[DFT-LDA] L10 NiCu: atomic volume = 10.4 Å³/atom
[PBE0@PBE] Pb6S5Se in P-3m1: theoretical lowest direct bandgap = 1.413 eV
[PET-OMAD-S (machine-learned potential)] Bi2ScAlO6 in No. 123: atomic volume = 11.8 Å³/atom
[DFT (PBE)] Au2CuGe3 in P-3m1, +0.75% biaxial strain in the (0001) plane: unit-cell edge length a = 4.033 angstrom, lattice parameter c = 16.10 angstrom, mass density = 9.886 g/cm^3, mean nearest-neighbour distance = 2.627 angstrom, distance from germanium to the closest atom in its first coordination shell = 2.590 angstrom, longest center-to-vertex distance in the Ge coordination polyhedron = 2.749 angstrom
[DFT (PBEsol)] ordered Sn0.25Ge0.25Si0.5O2 in No. 12: harmonic mean of the directional hole effective masses = 1.302 m_e, G_VRH = 146.2 GPa, modulus of elasticity (Hill average) = 367.3 GPa, ν_H = 0.256, polycrystalline P-wave velocity = 8.919 km s⁻¹
[r2SCAN meta-GGA] manganite (HMnO2): distance from hydrogen to the closest atom in its first coordination shell = 1.016 angstrom, longest center-to-vertex distance in the H coordination polyhedron = 1.016 angstrom
[MACE-MPA-0 (machine-learned potential)] Pd7Al2Ga2 in No. 187: bulk elastic modulus = 130 GPa
[DFT (PBE)] ordered Ta0.2Nb0.8N in No. 187, -2.4% equibiaxial strain in (11-20): density of electronic states g(E) within roughly 0.2 eV on either side of the Fermi level = 0.096 states/eV per atom
[LAK] BaSrRuO4 in No. 107, -4.5% biaxial strain parallel to (001), zero out-of-plane strain: density of electronic states g(E) within roughly 0.2 eV on either side of the Fermi level = 0.387 states/eV per atom
[PBE+U] CsBaVO3 in No. 64: largest atomic spin magnetic moment = 1.810 μB
[PBE0] Hf3SnO8 in P-43m: theoretical lowest direct bandgap = 6.551 eV
[DFT (PBE)] NaSr2OsS6 in Fm-3m, at 1.5 GPa: atomic volume = 22.7 Å³/atom
[DFT (PBEsol)] Pb4C3Ge in No. 38, uniaxially strained by -2% along [001]: longest center-to-vertex distance in the Ge coordination polyhedron = 2.592 angstrom, average Poisson strain = 0.697 %
[PBE+D3] Bi2Te2Se, nanosheet, biaxially strained in plane by +0.75%: electron affinity = 4.57 eV
[RPBE] Rh2NiCu2Al5 in No. 12, uniaxially strained by +1.6% along [010]: density of electronic states g(E) within roughly 0.2 eV on either side of the Fermi level = 0.336 states/eV per atom, energy relative to the unstrained structure = 2.285 meV per atom, uniaxial stress σ (positive in tension) = 3.135 GPa
[AM05] KGeI2Br in No. 123 (remark: doubtful: the gap is so narrow that the bands may be inverted): harmonic mean of the directional hole effective masses = 0.026 m_e